Simulation summary

At the PBEsol on rescaled r2SCAN geometries level, the point defect Cl$_\text{i}$ in Nb$_2$N (diniobium nitride) (space group P-31m, trigonal) (alternative low-energy Cl site with 6 Nb + 1 N neighbours, host N atoms pushed off their lattice sites, 2.07 Å from the closest ideal Nb site) (remark: not checked against measurements; the lowest interstitial has a host atom off its site, which may take a high barrier to reach) shows an E − E$_{ref}$ (no ZPE, ref. = most stable site in r2SCAN, with Cl adjacent to 6 Nb + 1 N and host N moved off-lattice) of 0.04 eV.

According to r2SCAN+rVV10 on rescaled r2SCAN geometries, the point defect Ar$_\text{i}$ in TiC (titanium carbide) (space group Fm-3m, cubic) (competing low-energy geometry, Ar_C plus the kicked-out C in an off-lattice position, Ar coordination: 6 Ti + 12 C, d(Ar–nearest ideal C site) = 0.04 Å) (remark: not checked against measurements; the lowest interstitial has a host atom off its site, which may take a high barrier to reach) has an E − E$_{ref}$ (no ZPE, ref. = most stable site in r2SCAN, with Ar adjacent to 6 Ti + 4 C and host C moved off-lattice) of 0.09 eV.